DFT results

DFT (r2SCAN) gives Zr₃Ni₂Si₄(010) [C2/m, #12] (7.8 Å film) a mean distance to the nearest neighbour of 2.413 Å, a distance between the film's outermost nuclei of 6.160 Å and a shortest distance between two atoms of 2.182 Å.
r2SCAN+D3(BJ) predicts that Nb₅Pd₄Au(110) [P4/mmm, #123] (7.9 Å film) (remark: doubtful: it includes the strain energy of another functional's geometry) has a surface energy of 2.68 J/m2.
DFT (r2SCAN) gives a neutral Mo-on-Se antisite (next to 4 Mo) in YMo6Se8 [R-3] (30-atom cell) a density of states within about 0.4 eV of the Fermi level of 0.102 states/eV per atom.
r2SCAN+SOC predicts that Hf on the La site in LaAg₂Al₃ [P6/mmm, #191] (1 in 9) (remark: doubtful: it includes the strain energy of another functional's geometry) has a substitution energy of 2.41 eV.